Simulation summary

According to GGA-PBEsol, SrMoS<sub>4</sub> [I4<sub>1</sub>/amd, tetragonal] has a directional harmonic mean hole mass ⟨1/m<sub>h</sub>*⟩⁻¹ of 1.879 m0.
According to r²SCAN, Pb<sub>3</sub>CdTe<sub>4</sub> [P-43m, cubic] has a directional harmonic mean hole mass ⟨1/m<sub>h</sub>*⟩⁻¹ of 0.492 m0.
At the MS1 level, Ag4SiGeS6 [Cm] shows a directional harmonic mean hole mass ⟨1/m<sub>h</sub>*⟩⁻¹ of 1.067 m0.
According to SG4, KBa2BiO5 [Immm] (remark: doubtful) has a directional harmonic mean hole mass ⟨1/m<sub>h</sub>*⟩⁻¹ of 1.808 m0.